Calculated properties

Q: What does PET-OMat-S (machine-learned potential) give for a (110)-oriented surface of orthorhombic Ga<sub>8</sub>Co<sub>2</sub>Mn (Cmmm) (thickness t = 19.2 Å)?
A: The specific surface energy is 1.0 J/m².